{"compound": "B2NP", "space_group": "#187", "method": "GFN1-xTB (tight binding)", "remark": "doubtful: it relaxed to a cell whose proportions differ from the given one's by over 8%", "volume per atom [Å³ per atom]": 11.7}
{"compound": "In2AlPSb2", "space_group": "C2/m", "method": "PET-MAD-S 1.6 (machine-learned potential)", "volume per atom [Å³ per atom]": 25.9}
{"compound": "In2GaAlO6", "space_group": "#8", "method": "r²SCAN", "volume per atom [Å³ per atom]": 11.7}
{"compound": "W3HfS8", "space_group": "#187", "method": "GFN1-xTB (tight binding)", "volume per atom [Å³ per atom]": 18.1}
{"compound": "WMo2C3", "space_group": "#187", "system": "-1% uniaxial strain along [1-100]", "method": "PET-MAD-S 1.6 (machine-learned potential)", "volume per atom [Å³ per atom]": 10.4}
{"compound": "VNbSe4", "space_group": "#187", "system": "+0.8% biaxial strain in the (0001) plane", "method": "PBE+D3(BJ)", "volume per atom [Å³ per atom]": 20.5}
{"compound": "Li2NaBi", "space_group": "#225", "method": "SCAN", "volume per atom [Å³ per atom]": 20.9}
{"compound": "Li2TaNbO6", "space_group": "#5", "system": "+1% uniaxial strain along [010]", "method": "MACE-MPA-0+D3(BJ) (machine-learned potential)", "volume per atom [Å³ per atom]": 12.0}
{"compound": "Ti4ZrN5", "space_group": "#166", "method": "PET-OMat-S (machine-learned potential)", "volume per atom [Å³ per atom]": 10.1}
{"compound": "CaZn2", "space_group": "#74", "method": "LDA", "volume per atom [Å³ per atom]": 18.9}
{"compound": "Cs2NaBiI6", "space_group": "Fm-3m", "system": "-1.5% biaxial strain in the (111) plane", "method": "PET-MAD-S 1.6 (machine-learned potential)", "volume per atom [Å³ per atom]": 46.1}
{"compound": "GeSiO4", "space_group": "#216", "method": "GGA-PBE", "remark": "doubtful", "volume per atom [Å³ per atom]": 19.2}